[mTASK] ZrSn3S6Se2 in P3m1, As substituting for S (site 4 of 6), 1 in 18: M_tot per cell = 1 Bohr magnetons, maximum atom-resolved spin moment = 0.365 Bohr magnetons
[rSCAN] Mg₂Si₃O₈(110) surface in #12, 14.2 Å film: electron affinity = 2.63 eV
[v2-sregTM] Mg₃Y₃PdCu₂(10-10) surface in #189, 19.2 Å film: work function Φ = 3.24 eV
[DFT (r2SCAN)] BaSrS₂O₈ in #164, substitutional Cl on the O site (1-fold site), 1 in 24 (remark: doubtful): theoretical HOMO-LUMO energy gap ΔEHL = 1.443 eV
[DFT (PBEsol)] CaN6 in Fddd: G_Hill = 24.73 GPa, E_VRH = 63.74 GPa, Poisson's ratio from the Hill-averaged bulk and shear moduli = 0.289, longitudinal sound speed in the polycrystalline material = 6.056 km/s, transverse wave speed cT in a polycrystalline solid = 3.300 km/s, elastic Debye temperature θD = 466.4 K
[hybrid DFT (HSE06)] In₃Al₃P₅Sb in #6, substitutional Cd on the In site (next to 3 P and 1 Sb), 1 in 6 (remark: doubtful: it includes the strain energy of another functional's geometry): ΔE_sub = 0.70 eV
[DFT (PBEsol)] PtPdV₆SiGe₃ in #6: electronic density of states near the Fermi level (within about 0.4 eV) = 0.779 states/eV per atom, E_mix (ref. PtPdV₆Si₄ and PtPdV₆Ge₄, both Pm) = -1.891 meV/atom
[HISS] Sr₂ZnGeN(010) surface in #11, 3.8 Å film (remark: doubtful: it includes the strain energy of another functional's geometry): specific surface energy = 0.64 J/m^2
[DFT (r2SCAN)] V₅W₄ in #164, substitutional Mo on the W site (next to 8 V), 1 in 16: electronic density of states near the Fermi level (within about 0.4 eV) = 0.960 states/eV per atom
[WC] AuCu₂Sn₃ in #194, substitutional Sb on the Sn site (next to 3 Au and 3 Cu), 1 in 18: electronic density of states near the Fermi level (within about 0.4 eV) = 0.322 states/eV per atom
[N12] L12-ordered Au₃Cu: electronic density of states near the Fermi level (within about 0.4 eV) = 0.284 states/eV per atom
[PET-OMat-S (machine-learned potential)] CaMnRhP₂ in #119: G_Hill = 69.59 GPa, E_VRH = 164.2 GPa, elastic tensor component C11 = 227.3 GPa, elastic tensor component C12 = 71.93 GPa, elastic tensor component C13 = 44.18 GPa, elastic tensor component C33 = 87.47 GPa
[DFT (PBEsol)] Cu₂GeSeTe₂(100) surface in #44, 8.5 Å film: specific surface energy = 0.41 J/m^2
[MS1] YBiO₃ in #148: volume = 15.7 Å^3/atom
[MACE-MPA-0 (machine-learned potential)] MgNi₂Ga(110) surface in #123, 8.3 Å film: specific surface energy = 1.13 J/m^2
[BEEF-vdW] CoAg in R-3m, Ru substituting for Co, 1 in 16: electronic density of states near the Fermi level (within about 0.4 eV) = 1.000 states/eV per atom, spin polarization ratio near the Fermi energy = -69.49 %, M_tot per cell = 26.49 Bohr magnetons, maximum atom-resolved spin moment = 1.768 Bohr magnetons